Calculated properties

With GGA-PBEsol, we obtain for HfNbNi2 [P4/mmm] (remark: doubtful) a Fermi-level density of states of 1.138 states/eV per atom. Calculations on Ru3Rh2Al5 [P4/mmm] (+1% biaxial strain in the (100) plane) with GGA-PBE (remark: doubtful: the k-mesh, or the interpolation on it, may be too coarse) yield a Fermi-level density of states of 0.567 states/eV per atom. With GGA-PBE, we obtain for VTaO4 [Cmmm, No. 65] (+0.8% biaxial strain in the (001) plane) a Fermi-level density of states of 0.431 states/eV per atom, a spin polarisation near the Fermi level of 94.25 %, a maximum atom-resolved spin moment of 1.755 μB, a ΔE vs. the undeformed cell of 1.308 meV/atom and an average in-plane stress (tensile positive) of 2.803 GPa. Calculations on rutile NbO2 [P42/mnm, No. 136] with GGA-PBE yield a Fermi-level density of states of 0.555 states/eV per atom.